Q: What does B2GP-PLYP-D3(BJ)//ωB97X-D3(BJ) give for the gas-phase dissociative electron attachment e⁻ + RhHCl2 → RhHCl⁻ + Cl (remark: not checked against measurements; a ground state's spin is unsure)?
A: The thermochemical onset at 0 K is 0.67 eV.

Task: estimate the r2SCAN-D4//ωB97X-D3(BJ) result for the gas-phase dissociative electron attachment e⁻ + Zr(NH2)2(NMe2)2 → Zr(NH2)(NMe2)2⁻ + NH2 (remark: not checked against measurements).
Answer: thermochemical onset at 0 K 4.01 eV